crystal & space group & system & functional & first optically allowed excitonic transition energy (using the HSE06 bandgap) [eV] \\
\hline
Ti3SnO8 & P2 & gap: HSE06 & the Bethe-Salpeter equation (on r2SCAN's bands, from HSE06's gap) & 3.67 \\
Al3O3N & R-3m & gap: HSE06 & the Bethe-Salpeter equation (on r2SCAN's bands, from HSE06's gap) & 5.48 \\
RbOCN & Ima2 & gap: HSE06 & the Bethe-Salpeter equation (on r2SCAN's bands, from HSE06's gap) & 4.60 \\
TeF4 & P212121 & gap: HSE06 & the Bethe-Salpeter equation (on r2SCAN's bands, from HSE06's gap) & 4.32 \\